DFT results

Compound, Space group, Case, Functional, QTAIM charge of a single O atom 2.2 Å away from the defect centre [e], QTAIM charge of a single Si atom 2.2 Å away from the defect centre [e], "O Bader charge (mean of 2 atoms, 2.3 Å from defect centre) [e]", QTAIM charge of a single O atom 3.0 Å away from the defect centre [e], QTAIM charge of a single Si atom 3.1 Å away from the defect centre [e], QTAIM charge of a single O atom 3.2 Å away from the defect centre [e]
alpha-quartz silicon(IV) oxide, P3221, "N–Ge complex (NO–GeSi), net charge -1 e", r²SCAN, -1.49, 3.20, -1.49, -1.64, 3.25, -1.63